Calculated properties

| Compound | Case | Method | Remark | Result |
|---|---|---|---|---|
| H-terminated Si(110) (apart from the reaction site) | band of the symmetric Si-H stretch of SiH2 bonded to Cl and Si (one mode per cell) at the reacting site after the step SiH2Cl2(g) → SiH2Cl* + Cl* (at two bonded surface atoms (bare Si and bare Si)), lateral cell size 1.3 nm² | r2SCAN+rVV10 | the product may have lower forms | mean length of the stretching bonds 1.479 Å; Cartesian force constant between the bond's two atoms (along the bond) 17.1 eV/Å² |
| α-cristobalite SiO$_2$(101) slab bearing 4.9 single silanols (≡Si-OH) per square nanometer of surface | band of the O-H stretch of hydrogen-bonded OH bonded to Si (the higher in wavenumber of 2 such; one mode per cell) at the reacting site after the step O-H* + SiMe2(NMe2)2 → O-SiMe2(NMe2)* + HNMe2, lateral cell size 1.6 nm² | rev-vdW-DF2 | the product may have lower forms | mean length of the stretching bonds 0.989 Å |